| Crystal | Symmetry | Case | Method | Remark | Result |
|---|---|---|---|---|---|
| excess nitrogen atom in a-Ti37Al27C36 | - | mean over cells, at the highest saddle of the easiest endless path | DFT-r2SCAN | a learned potential made the glass | distance from N to the nearest host atom 1.82 Å; coordination number of N 3.7 |
| the reaction cyclo[CH2CH2CH2CH2CH2CH]* → cyclo[CH2CH2CH2CH2CHCH]* + H* on Al-terminated RuAl(100) | - | - | rev-vdW-DF2 | this method missed its lab check | forward activation barrier from the adsorbed reactant 1.16 eV |
| protonolysis reaction SiH3N(CH3)2(g) + CH3OH(g) → SiH3OCH3(g) + HN(CH3)2(g) | - | - | ωB97M-V//ωB97X-D3(BJ) | - | transmission coefficient κ (Eckart tunneling, highest TS, 100 °C) 2.5; transmission coefficient κ (Eckart tunneling, highest TS, 200 °C) 1.7; transmission coefficient κ (Eckart tunneling, highest TS, 300 °C) 1.4; transmission coefficient κ (Eckart tunneling, highest TS, 400 °C) 1.3 |
| hexagonal Ti3SiC2 | P63/mmc, no. 194 | Co at the C position | optB86b-vdW on r²SCAN geometries | not checked against measurements | defect formation energy of dissolved Co, carbon chemical potential from diamond, Co from its bulk 4.35 eV |
| amorphous HfO2 with 6.7 F per nm² | - | reaction BuSH → SBu* + H* (by S-H scission; BuSH = butanethiol), 1.19 nm² cell, gas at 10 Pa | transition-state theory on rev-vdW-DF2//r²SCAN+rVV10 | this method missed its lab check on sticking probabilities; includes a rearrangement of the surface; one patch of a glass that a learned potential made; the slab has a lower form; with estimated vibrations | log10[k(250 °C)/s⁻¹] for the adsorbed precursor state reacting 4.5 |
| gaseous SiCl(OMe)3 | - | name: chlorotrimethoxysilane | ωB97X-D3(BJ) | - | net Hirshfeld charge on the Si atom 0.51 e; net Hirshfeld charge on the Cl atom -0.15 e; Hirshfeld charge on each methoxy ligand -0.12 e |
| regular Hf-O bond near the a-HfO2/a-SiO2 interface | - | 2.1 Å into the amorphous HfO2 from interface 1, total charge 0, reaction: Hf-O + HF → Hf-F + H-O | RPBE | one path at one site in one model; not checked against measurements | forward energy barrier 1.23 eV; ETS − EFS 0.01 eV; EFS − EIS 1.22 eV |
| GaAs | F-43m | in shear on (001) along [100], other stresses relaxed | RPBE | - | shear component of the Cauchy stress at an imposed shear strain of 21% 8.81 GPa; shear component of the Cauchy stress at an imposed shear strain of 24.5% 9.70 GPa; shear component of the Cauchy stress at an imposed shear strain of 28% 10.2 GPa; shear component of the Cauchy stress at an imposed shear strain of 31.5% 9.88 GPa |
| gas-phase dissociation TiF4(C2H4)⁺ (in loosely held pieces) → TiF3(C2H4) + F⁺ | - | - | ωB97M-V//ωB97X-D3(BJ) | not checked against measurements | E_diss at 0 K 12.54 eV |
| gas-phase dissociation SiBr(OMe) → Si(OMe) + Br | - | - | CCSD(T)//ωB97X-D3(BJ) | not checked against measurements | bond dissociation energy at 0 K 3.90 eV |
| Ge–Ge oxidation by H2O2(aq) in the Ge(GeH3)F2-GeH3 cluster model of Ge | - | stepwise oxidative pathway, 1 M etchant, 3 added explicit waters | ωB97M-V/SMD//B3LYP-D4 | this method missed its lab check | reactant complex (RC) electronic energy relative to infinitely separated reactants -31.8 kJ/mol; electronic energy of TS1 (Ge–O bond formation and 2 H transfers) relative to the separated reactants 4.4 kJ/mol; electronic energy of the intermediate adduct with respect to the isolated reactants -6.0 kJ/mol; electronic energy of the second transition state relative to the separated reactants (Ge-O forms, Ge-Ge breaks and O-O breaks) 60.1 kJ/mol; electronic energy change from the isolated reactants to the product complex -417.8 kJ/mol |
| bare Si(001)-2×1 surface | - | reaction SiH2Cl2(g) → SiHCl2* + H* (dissociative adsorption; SiHCl2 goes to the Si atom and H to the Ga atom) at the two atoms of one dimer (bare Si and bare Ga), 2.36 nm² supercell | HSE06-D3(BJ)//r²SCAN+rVV10 | r2SCAN+rVV10 missed its lab check on barriers | activation energy from the adsorbed state 0.77 eV; saddle-point energy relative to the separated reactants 0.09 eV; energy barrier of the reverse step 1.75 eV; max(Ej − Ei) over all states i and later states j of the reaction path 0.77 eV |
| the gas-phase dissociative ionization e⁻ + SiMe2Cl → SiMeCl + CH3⁺ + 2 e⁻ | - | - | CCSD(T)//ωB97X-D3(BJ) | not checked against measurements | thermochemical reaction threshold ΔE(0 K) 12.16 eV |
| free-standing (001) slab of polar orthorhombic (Pca21) Hf0.5Zr0.5O2 with 6 cation layers | - | polar axis c, Hf and Zr in alternate planes, 1×2 cell, with 2 × (OH⁻ added on the positive face and H⁺ added on the negative face), doped with 1 Ge for Hf per 53 Å² cell, dopants in the middle layers | r²SCAN on r²SCAN+rVV10 geometries | not checked against measurements | dopant solution energy (source: rutile GeO2, sink: monoclinic HfO2) 0.723 eV per Ge |
| gaseous MgF(OH) | - | name: fluoro(hydroxo)magnesium | ωB97M-V//ωB97X-D3(BJ) | not checked against measurements | first vertical ionization energy 11.33 eV; adiabatic IE 10.82 eV; EA_v 0.07 eV; AEA 0.39 eV; anion vertical detachment energy 0.97 eV |
| gas-phase reaction Si(NCO)4 + H2O → Si(NCO)3(OH) + HNCO | - | - | CCSD(T)//PBE0-D3(BJ) | not checked against measurements; the barrier from the reactants' complex may be much higher | ΔH^‡ at 298 K for one step, referenced to isolated reactants 108.1 kJ/mol |
| gas-phase reaction CH2CHC(O)CHCHCCH → CHCCHCHCO + CH2CH | - | - | ωB97M(2)//PBE0-D3(BJ) | not checked against measurements | reaction enthalpy at 298 K 371.6 kJ/mol |
| orthorhombic Au7Rb3 | Cmmm, no. 65 | r2SCAN-relaxed structure, a < c < b | DFT-HSE06 | - | Sharvin conductance per unit area through the (001) plane 0.305 ×10¹⁵ S/m²; Sharvin conductance per unit area through the (100) plane 0.133 ×10¹⁵ S/m²; Sharvin conductance per unit area through the (010) plane 0.165 ×10¹⁵ S/m²; Sharvin conductance per unit area through the (110) plane 0.148 ×10¹⁵ S/m²; Sharvin conductance per unit area through the (101) plane 0.228 ×10¹⁵ S/m²; Sharvin conductance per unit area through the (011) plane 0.275 ×10¹⁵ S/m² |
| amorphous In-Ga-Zn-O (In:Ga:Zn = 4:1:1) | - | O atom (of a hydroxyl; neighbours Zn at 2.05 Å (which has 4 O), In at 2.16 Å (6 O), In at 2.16 Å (6 O); H at 1.015 Å; 1.01 Å from the defect) at interstitial H (charge +1; as a hydroxyl; nearest metals Zn at 2.2 Å, Zn at 2.3 Å, In at 2.7 Å, In at 2.7 Å and In at 2.8 Å) | HSE06 ΔSCF on r²SCAN geometries | a learned potential made the glass; includes a lasting rearrangement of the glass; without the cell's charged background, about 0.2 eV higher per unit of positive charge | O 1s chemical shift in binding energy, referenced to the average of all O sites in the defect-free film 1.21 eV |
| polar Pca2₁ phase of Hf0.5Zr0.5O2 with 3.12 cat.% Ca and compensating vacancies on 1.56% of O sites | - | uniform switching with polar-spacer interchange, (001) film, ε_biax = +1%, one quasirandom Zr16Hf15CaO63 cell | DFT (LDA) | the same calculation in r2SCAN+rVV10 missed its lab check; real films switch at far lower fields | homogeneous-switching coercive field from the path's steepest slope, forward 28.1 MV/cm; intrinsic coercive field for backward switching, from the steepest slope of the energy path 22.4 MV/cm |
| pre-reaction adduct for gas-phase formation of CH2CH2SH and Si(OH)(OSiH3)3 from CH3CH2SH and Si(O)(OSiH3)3 | - | doublet; second reactant: a molecular model of a non-bridging oxygen, which is an Si-O radical; surface modeled: silica | ωB97X-D3(BJ) | - | r(C–H) of the scissile bond 1.10 Å; Mayer bond index of the C-H bond that the reaction cleaves 0.97; d(O–H) for the bond formed by the reaction 3.07 Å; MBO of the O–H bond that forms in the reaction 0.00 |
| Al substituting for Ru at the coincidence interface of RuAl(110) with Ta-terminated WC-type TaN(0001) | - | TaN strained 1.6% and -0.5% to fit a 6:10 surface-cell match at 24.7°, antisite density one per 1.51 nm² | DFT-r2SCAN | this method missed its lab check; an idealized interface, with no sites tried inside the TaN; the host has moments that may be an artifact; the conductor would break within itself first | change in work of separation per antisite atom from the Rice–Wang model, antisite on the RuAl fracture surface, negative for embrittlement -1.25 eV; change in the work of separation per unit area, antisite atom on the RuAl fracture surface -0.13 J/m² |
| Si22C22O33H66 supercell representing low-k OSG (SiCOH) with one terminal methyl per Si | - | one HF molecule | r²SCAN on r²SCAN+rVV10 geometries | not checked against measurements; the glass is a bond-switching model | median over 5 cells of the minimum solution energy (relative to the free gas, negative if bound) -0.44 eV |
| the gas-phase ion-pair formation e⁻ + Ti(SiCl3)Cl3 → Ti(SiCl3)Cl2⁺ + Cl⁻ + e⁻ | - | - | B2GP-PLYP-D3(BJ)//ωB97X-D3(BJ) | not checked against measurements; a ground state's spin is unsure | thermochemical reaction threshold ΔE(0 K) 8.09 eV |
| a shorted capacitor of tetragonal (P4mm) BaTiO3 (001) between TiC(001) electrodes | - | 16 cation planes thick, ending in TiO2 below and BaO above, rock-salt TiC strained to fit the film, abrupt single-domain model | LDA on r²SCAN+rVV10 geometries | not checked against measurements; the electrode is strained by up to 8.2%; a band edge may be pinned at the Fermi level; sensitive to the k-mesh; carriers spilled into the film in r2SCAN+rVV10, so barriers and fields reflect a pinned band edge, not the interface; such voltages were far off in lab checks, mostly with the wrong sign | built-in bias from the top-minus-bottom electron barrier difference at zero electric displacement -0.27 V |
| orthorhombic PtY2 | Pnma, no. 62 | geometry optimized at the r²SCAN level, axis convention b < a < c | DFT-r2SCAN | - | Sharvin conductance per unit area through the (111) plane 0.386 ×10¹⁵ S/m² |
| protonolysis reaction BCl3(g) + NH3(g) → BCl2NH2(g) + HCl(g) | - | - | transition-state theory with Eckart tunneling on ωB97M-V//ωB97X-D3(BJ) | this method missed its lab check on rates | log₁₀ of the second-order rate constant (cm³ molecule⁻¹ s⁻¹) in the infinite-pressure limit at 100 °C -15.8; log₁₀ of the second-order rate constant (cm³ molecule⁻¹ s⁻¹) in the infinite-pressure limit at 200 °C -15.2; log₁₀ of the second-order rate constant (cm³ molecule⁻¹ s⁻¹) in the infinite-pressure limit at 300 °C -14.8; log₁₀ of the second-order rate constant (cm³ molecule⁻¹ s⁻¹) in the infinite-pressure limit at 400 °C -14.5 |
| amorphous InGaZnO4 quenched at 3 K/ps | - | O atom (bonded to 1 In, 2 Ga and 1 Zn; to 1 In, 1 Ga and 1 Zn without the defect; 2.77 Å from the defect) at interstitial H (charge -1; as a hydroxyl; nearest metals Zn at 2.5 Å, Zn at 2.6 Å, Ga at 2.7 Å, Zn at 2.8 Å and Ga at 3.2 Å) | LAK on r²SCAN geometries | such values missed their lab check; a learned potential made the glass; metals trap two of the electrons, and in HSE06 such forms are almost never as stable as charge +1; includes a lasting rearrangement of the glass | C_Q (e²qQ/h) of ¹⁷O -2.26 MHz |
| gaseous NF3⁺ | - | doublet, cation of: nitrogen trifluoride | ωB97X-D3(BJ) | - | N–F interatomic distance (central atom to ligand) 1.279 Å; F-N-F bond angle 114 ° |
| polar Pca2₁ phase of HfO2 with 3.12 cat.% Ba and compensating vacancies on 1.56% of O sites | - | (111)-oriented film at +2% biaxial strain, single Hf31BaO63 special quasirandom structure | DFT-PBEsol | not checked against measurements | mean static k value at fixed strain 25.1; static dielectric constant normal to the film at fixed strain 23.1; one third of the trace of the optical dielectric tensor 5.10; low-frequency dielectric constant along [100], the long axis, at constant strain 22.0; ε22(0), electronic plus ionic, at fixed strain 27.0; low-frequency dielectric constant along [001], the polar axis, at constant strain 26.3 |
| P42/nmc tetragonal HfO2, B on 12.5% of cation sites, compensating O vacancies on 3.12% of O sites | - | fully relaxed, single Hf28B4O62 SQS | r²SCAN+rVV10 | the tetragonal cell is distorted, and is tetragonal only on average | density (ρ) 9.709 g/cm^3 |
| wurtzite Al0.75Sc0.25N with Y on 16.7% of the cation sites | - | (0001) film at +3% biaxial strain, one quasi-random Al28Sc12Y8N48 cell | DFT-PBEsol | not checked against measurements | cell length a 3.459 Å; unit-cell dimension along the c axis 4.784 Å |